Simulation summary

## substitutional nitrogen impurity (N_O) in low-density (4.75 g cm⁻³) amorphous InGaZnO4, where the host O had one 1.83 Å bond to Ga and two bonds to In of 2.10 and 2.21 Å
r2SCAN meta-GGA results
remark: a learned potential made the glass; not checked against measurements, and a related check on crystals missed; a single hole may be bound too weakly; one site in one model
transition level below conduction band (+1/0): 1.43 eV
transition level below conduction band (0/-1): 0.27 eV
transition level above valence band (+1/0): 0.05 eV
transition level above valence band (0/-1): 1.21 eV

## F-doped amorphous In-Ga-O (one F_O, In:Ga = 1:5), in place of an O atom that had two Ga neighbors at 1.82 and 1.85 Å and one In neighbor at 2.13 Å
HSE06 hybrid DFT results
remark: a learned potential made the glass; not checked against measurements; one site in one model; includes a lasting rearrangement of the glass
transition level below conduction band (+1/-1): -0.42 eV

## hydrogen interstitial (H_i) in a-In-Ga-Zn-O with In:Ga:Zn = 1:4:1, site mean
HISS results
remark: a learned potential made the glass; not checked against measurements
transition level below conduction band (+1/-1, counting only the hydride at -1): -0.22 eV

## N-doped amorphous In-Zn-O (one N_O, In:Zn = 1:2), site: O, original bond lengths: O–Zn 1.95 and 1.98 Å, O–In 2.17 and 2.28 Å
DD-PBE0 results
remark: a learned potential made the glass; not checked against measurements, and a related check on crystals missed; one site in one model
transition level below conduction band (+1/-1): 0.67 eV
transition level above valence band (+1/-1): 2.04 eV